Simulation summary

| Formula | Symmetry | Case | Functional | Remark | Hf–As bond-stretching force constant (4 nearest As neighbours) [eV/Å²] |
|---|---|---|---|---|---|
| zinc-blende GaAs | F-43m | Hf on Ga's site, neutral, 1 unpaired electron | HSE06 | from a small supercell, whose images affect the defect strongly; the force constants are rough | 8.7 |